| Formula | Space group | observed | Functional | Result |
|---|---|---|---|---|
| triclinic Br8 In2 Pb1 U1 | No. 2 | - | r2SCAN+U | U atomic magnetic moment μ(U) 1.97 μ_B |
| orthorhombic Mn1 Ni3 | No. 47 | Mn1 Ni3 (Pm-3m): ordered moment = 3.15 μB (for Mn, atomically ordered alloy, approximate value) | r2SCAN | Mn atomic magnetic moment μ(Mn) 3.56 μ_B |
| monoclinic Co6 F11 O1 | No. 5 | - | r2SCAN+U | O atomic magnetic moment μ(O) 0.34 μ_B |
| cubic EuMnFeCmO₆ | No. 216 | - | r2SCAN+U | Eu atomic magnetic moment μ(Eu) -6.59 μ_B; Mn atomic magnetic moment μ(Mn) 2.66 μ_B; Fe atomic magnetic moment μ(Fe) 3.79 μ_B; Cm magnetic moment 6.70 μ_B; O atomic magnetic moment μ(O) 0.10 μ_B |